1. α-cristobalite SiO2(101) with a single-silanol density of 4.9 nm⁻², band of the bend of CH bonded to two C and Hf (the 2nd highest in wavenumber of 6 such; one mode per cell) at the reacting site after the step O-H* + HfCp(NMe2)3 → O-Hf(C5H5)(NMe2)2* + HNMe2, 1.6 nm² cell: rev-vdW-DF2 (remark: such values missed their lab check in r2SCAN+rVV10; the product may have lower forms) ω_harm 1252 1/cm
2. 2×1-reconstructed (100) face of silicon with one hydrogen atom chemisorbed on every dimer atom, band of the rock of CH3 bonded to Si (the highest in wavenumber of 3 such; 3 modes per cell) at the reacting site after the step Si-H* + SiMe3(NMe2) → Si-SiMe3* + HNMe2, 1.2 nm² cell: r2SCAN+rVV10 (remark: the product may have lower forms) intensity-weighted mean harmonic frequency 844 1/cm, harmonic freq. (deuterated, H → D) 709 1/cm